DFT results

single layer of SnS-type SnTe, at -1% biaxial strain, uniform polarization reversal at fixed lattice, s is the path length over all atoms
functional: r2SCAN+rVV10
remark: not checked against measurements
E_rel at s = 0.04 Å (reference: s = 0): 0.9 meV per 4-atom cell
E_rel at s = 0.08 Å (reference: s = 0): 2.8 meV per 4-atom cell
E_rel at s = 0.12 Å (reference: s = 0): 4.3 meV per 4-atom cell
E_rel at s = 0.16 Å (reference: s = 0): 5.4 meV per 4-atom cell
E_rel at s = 0.2 Å (reference: s = 0): 5.5 meV per 4-atom cell